Q: What does DFT (r2SCAN) give for V_O–2H complex near the interface of a-Al2O3 on a-SiO2 (5.2 Å from interface 1 on the amorphous Al2O3 side) (remark: one site in one model; a metastable level in HSE06; the glass itself may hold the carrier; the passivant doesn't stay bonded at the defect; the same calculation in HSE06 missed its lab check)?
A: The Fermi level above the amorphous Al2O3 VBM at which charge states +1 and 0 have equal formation energy is 0.85 eV.